r2SCAN meta-GGA run on MgHg2S3 (Cc, monoclinic) finished: m_h* (harmonic average over directions) = 0.390 mₑ, E − E(Imm2 ordering) = 0.053 meV/atom
HSEsol run on C10H8Cl2CuI2N2 (P-1) (remark: doubtful) finished: m_h* (harmonic average over directions) = 1.549 mₑ
DFT (PBEsol) run on Ga3Al5PAs7 (R3m, rhombohedral), under an applied pressure of 3 GPa finished: m_h* (harmonic average over directions) = 0.228 mₑ
WC run on CdHg3Zn3S7 (R3m, rhombohedral) finished: m_h* (harmonic average over directions) = 0.195 mₑ
vdW-DF-C09 run on Cd2MgZn3S6 (Pm, monoclinic) finished: m_h* (harmonic average over directions) = 0.479 mₑ
HSE06 hybrid DFT run on Ca2PtO4 (Cmmm, orthorhombic) (remark: doubtful) finished: m_h* (harmonic average over directions) = 1.685 mₑ
r²SCAN+SOC run on AgAlS2 (Pna21, orthorhombic) (remark: doubtful) finished: m_h* (harmonic average over directions) = 1.097 mₑ
revTPSS run on PbO (P4/nmm, tetragonal) finished: m_h* (harmonic average over directions) = 1.929 mₑ
r2SCAN meta-GGA run on monoclinic AlNbO4, -0.8% uniaxial deformation along [010] finished: m_h* (harmonic average over directions) = 2.893 mₑ, strain energy E_s = 0.738 meV/atom, uniaxial tensile stress (negative in compression) = -2.326 GPa
r2SCAN meta-GGA run on LaTaO4 (Pbca) finished: m_h* (harmonic average over directions) = 0.914 mₑ
r2SCAN meta-GGA run on CsRbSn2O3 (R-3m), +3.6% shear strain between [1-100] and [0001] finished: m_h* (harmonic average over directions) = 0.263 mₑ, strain energy E_s = 1.581 meV/atom, shear stress = 0.561 GPa
r2SCAN meta-GGA run on CdZn5Se4Te2 (P31m, trigonal), biaxially strained by +1.6% in the (0001) plane, cell otherwise fixed finished: m_h* (harmonic average over directions) = 0.292 mₑ, strain energy E_s = 5.003 meV/atom, average in-plane normal stress (+ tensile, − compressive) = 2.059 GPa
DFT (PBEsol) run on Ba3P2O2Se6 (P-3m1, trigonal), cell parameters taken from Ba3P2O2S6 (remark: doubtful) finished: m_h* (harmonic average over directions) = 0.443 mₑ
rVV10 run on C6H6IP (P21/m, monoclinic) finished: m_h* (harmonic average over directions) = 2.693 mₑ
DFT (PBEsol) run on ilmenite NiTiO3 (R-3) finished: m_h* (harmonic average over directions) = 1.602 mₑ, highest spin moment of any atom = 1.485 Bohr magnetons; vs lab value: ordered moment = 2.25 μB (ilmenite, for Ni)
mBJ run on Bi2Si2O7 (C2/m, monoclinic), biaxially strained by +0.5% in the (001) plane finished: m_h* (harmonic average over directions) = 1.037 mₑ
rVV10 run on C8H8BrNO2 (P21, monoclinic), under +6.75% shear between [100] and [010] (remark: doubtful: the cell isn't fully relaxed) finished: m_h* (harmonic average over directions) = 8.352 mₑ, strain energy E_s = 0.858 meV/atom, shear stress = 0.405 GPa
r2SCAN meta-GGA run on monoclinic Ag2CO3, +1% uniaxial deformation along [001] (remark: doubtful) finished: m_h* (harmonic average over directions) = 1.138 mₑ
rev-vdW-DF2 run on PbSrNBr (R3m, rhombohedral) finished: m_h* (harmonic average over directions) = 1.076 mₑ, median of the energy distribution of optical transitions = 4.623 eV
r²SCAN+rVV10 run on VSeSN3Cl2 (P-1) finished: m_h* (harmonic average over directions) = 2.649 mₑ
DFT (PBEsol) run on GaAl3BN5 (R3m, rhombohedral), cell parameters taken from InAl3BN5 finished: m_h* (harmonic average over directions) = 0.631 mₑ
DFT (PBEsol) run on NaGdRuH6 (F-43m, cubic) (remark: doubtful) finished: m_h* (harmonic average over directions) = 3.320 mₑ
TASK run on CsCl3 (R-3m, rhombohedral) (remark: doubtful) finished: m_h* (harmonic average over directions) = 2.244 mₑ
r²SCAN+D3(BJ) run on Hf2SnS4Se2 (P3m1, trigonal) finished: m_h* (harmonic average over directions) = 0.341 mₑ
optB86b-vdW run on Ar (Fm-3m, cubic), under an applied pressure of 4.5 GPa finished: m_h* (harmonic average over directions) = 1.521 mₑ
rev-vdW-DF2 run on C6H8S4 (P1, triclinic), under an applied pressure of 4 GPa finished: m_h* (harmonic average over directions) = 2.345 mₑ
HISS run on C4H6N4O3Se2 (P-1, triclinic), biaxially strained by -2.4% in the (100) plane, cell otherwise fixed (remark: doubtful) finished: m_h* (harmonic average over directions) = 3.755 mₑ
r2SCAN meta-GGA run on moissanite-6H (SiC) (remark: doubtful: the result may have an error that comes from the set-up or the analysis) finished: m_h* (harmonic average over directions) = 0.601 mₑ; vs lab value: hole mass = 1 m_e (6H, single overall value)
GLLB-SC run on CdBH5 (C2/c) finished: m_h* (harmonic average over directions) = 1.190 mₑ
SCAN+rVV10 run on post-perovskite MgGeO3, under an applied pressure of 4 GPa finished: m_h* (harmonic average over directions) = 1.655 mₑ
DFT (PBEsol) run on Lu3Cu3SeS5 (P31m, trigonal), under +3% shear between [1-100] and [11-20] finished: m_h* (harmonic average over directions) = 0.382 mₑ, strain energy E_s = 2.480 meV/atom, shear stress = 1.377 GPa
r2SCAN meta-GGA run on B2 CsBr, biaxially strained by -2.4% in the (110) plane, cell otherwise fixed (remark: doubtful) finished: m_h* (harmonic average over directions) = 1.191 mₑ